Mo(110)-(2×1)-O, 0.5 ML O in threefold hollow sites, one impact of a neutral 15 eV Ar atom, incident along the normal, on a line that passes 0.97 Å from Mo 0.1 Å below the top and 1.70 Å from Mo at the top, slab at 0 K, at the moment of the greatest force on the projectile | RPBE on r2SCAN geometries (remark: not checked against measurements; one trajectory, not a mean) | potential energy referenced to the undisturbed surface and a distant projectile 10.62 eV
Si(100)-(2×1), with one Cl on each dimer atom, one impact of a neutral 50 eV Xe atom, incident along the normal, aimed at a point 0.1 Å from the highest Si atom, on a line that passes 0.75 Å from Cl 1.9 Å above the top and 0.10 Å from Si at the top, slab at 0 K, at the moment of the greatest force on the projectile | r2SCAN meta-GGA (remark: not checked against measurements; one trajectory, not a mean) | potential energy referenced to the undisturbed surface and a distant projectile 11.40 eV
bare TiN(100), one impact of a neutral 25 eV H atom, incident along the normal, on a line that passes 1.08 Å from N at the top and 1.12 Å from Ti 0.2 Å below the top, slab at 0 K, at the moment of the greatest force on the projectile | RPBE on r2SCAN geometries (remark: not checked against measurements; one trajectory, not a mean; leaves out the loss to the electrons, which may be larger) | potential energy referenced to the undisturbed surface and a distant projectile 19.74 eV
free sheet of graphene, one impact of a neutral 25 eV Ar atom, incident along the normal, on a line that passes 0.76 Å from C at the top and 0.86 Å from C at the top, slab at 0 K, at the moment of the greatest force on the projectile | PBEsol on r2SCAN geometries (remark: not checked against measurements; one trajectory, not a mean) | potential energy referenced to the undisturbed surface and a distant projectile 12.55 eV
GaN(0001) with an Cl to top-Ga ratio of 3:4, one impact of a neutral 15 eV Ar atom, normal incidence, aimed 0.1 Å from the highest Ga atom, on a line passing 1.78 Å from Cl 1.8 Å above the top and 1.85 Å from Cl 1.8 Å above the top, slab at 0 K, at the moment of greatest force on the projectile | r2SCAN+rVV10 on r2SCAN geometries (remark: not checked against measurements; one trajectory, not a mean) | potential energy referenced to the undisturbed surface and a distant projectile 5.54 eV
freestanding 1L h-BN, one impact of a neutral 25 eV Ne atom, incident along the normal, on a line that passes 0.71 Å from B at the top and 0.73 Å from N at the top, slab at 0 K, at the moment of the greatest force on the projectile | r2SCAN+rVV10 on r2SCAN geometries (remark: not checked against measurements; one trajectory, not a mean) | potential energy referenced to the undisturbed surface and a distant projectile 12.64 eV
adsorbate-free Ru(0001), one impact of a neutral 35 eV Ar atom, normal incidence, impact line 0.77 Å from a top Ru atom and 1.30 Å from another Ru atom 2.0 Å below the top, slab at 0 K, at peak force on the projectile | PBEsol on r2SCAN geometries (remark: not checked against measurements; one trajectory, not a mean) | potential energy referenced to the undisturbed surface and a distant projectile 20.00 eV
a-SiO2 surface at a free OH coverage of 1.4 per nm², one impact of a neutral 25 eV Kr atom, perpendicular impact, aimed 0.34 Å laterally from an O atom 0.6 Å beneath the top and 1.46 Å from a Si atom 1.2 Å beneath the top, 0 K slab, at the instant of greatest force on the projectile | r2SCAN+rVV10 on r2SCAN geometries (remark: not checked against measurements; one trajectory, not a mean; a learned potential made the glass) | potential energy referenced to the undisturbed surface and a distant projectile 5.88 eV
restructured model of amorphous Si3N4 containing NH2 and NH, one impact of a neutral 25 eV Ne atom, perpendicular impact, aimed 1.12 Å laterally from a N atom 4.2 Å beneath the top and 0.41 Å from a Si atom 5.2 Å beneath the top, 0 K slab, at the instant of greatest force on the projectile | r2SCAN meta-GGA (remark: not checked against measurements; one trajectory, not a mean; a learned potential made the glass) | potential energy referenced to the undisturbed surface and a distant projectile 9.98 eV
bare (100)-oriented MgO surface, one impact of a neutral 15 eV Ar atom, incident along the normal, aimed at a point 0.1 Å from the middle of the widest gap between the top atoms, on a line that passes 1.40 Å from O at the top and 1.45 Å from Mg at the top, slab at 0 K, at the moment of the greatest force on the projectile | RPBE on r2SCAN geometries (remark: not checked against measurements; one trajectory, not a mean) | potential energy referenced to the undisturbed surface and a distant projectile 8.89 eV
fluorinated (-111) facet of m-HfO2 carrying 18.3 F per nm², one impact of a neutral 50 eV Ar atom, incident normally, aim point 0.1 Å from the uppermost atom, F, path passing F 1.8 Å above the top at 0.08 Å and Hf at the top at 0.69 Å, slab at 0 K, at the instant the projectile feels the largest force | r2SCAN+rVV10 on r2SCAN geometries (remark: not checked against measurements; one trajectory, not a mean) | potential energy referenced to the undisturbed surface and a distant projectile 22.67 eV
adsorbate-free Cu(111), one impact of a neutral 25 eV Xe atom, arriving at 90° to the surface plane, directed at a point 0.1 Å from the highest copper atom, line of approach 0.10 Å from top Cu and 1.36 Å from Cu 2.1 Å down from the top, target at 0 K, as the force on the impinging particle reaches its maximum | r2SCAN+rVV10 on r2SCAN geometries (remark: not checked against measurements; one trajectory, not a mean) | potential energy referenced to the undisturbed surface and a distant projectile 9.22 eV
clean Si0.5Ge0.5(100) with the p(2×2) buckled-dimer reconstruction, one impact of a neutral 50 eV Ar atom, incident at 55° from the normal, on a line that passes 1.65 Å from Ge at the top and 1.99 Å from Ge 1.5 Å below the top, slab at 0 K, at the moment of the greatest force on the projectile | r2SCAN meta-GGA (remark: not checked against measurements; one trajectory, not a mean) | potential energy referenced to the undisturbed surface and a distant projectile 10.73 eV
monolayer of WSe2, one impact of a neutral 25 eV H atom, incident along the normal, on a line that passes 0.51 Å from Se at the top and 1.48 Å from W 1.7 Å below the top, slab at 0 K, at the moment of the greatest force on the projectile | PBEsol on r2SCAN geometries (remark: not checked against measurements; the pseudopotentials make the closest collision's repulsion too low; one trajectory, not a mean) | potential energy referenced to the undisturbed surface and a distant projectile 23.52 eV
bare W(110), one impact of a neutral 75 eV Ar atom, incident along the normal, on a line that passes 0.87 Å from W at the top and 0.84 Å from W 2.1 Å below the top, slab at 0 K, at the moment of the greatest force on the projectile | r2SCAN meta-GGA (remark: not checked against measurements; one trajectory, not a mean) | potential energy referenced to the undisturbed surface and a distant projectile 39.91 eV
single-layer MoS2 nanosheet, one impact of a neutral 5 eV O atom, incident along the normal, aimed at a point 0.1 Å from the highest Mo atom, on a line that passes 1.77 Å from S at the top and 1.80 Å from S at the top, slab at 0 K, at the moment of the greatest force on the projectile | PBEsol on r2SCAN geometries (remark: not checked against measurements; one trajectory, not a mean) | potential energy referenced to the undisturbed surface and a distant projectile 0.97 eV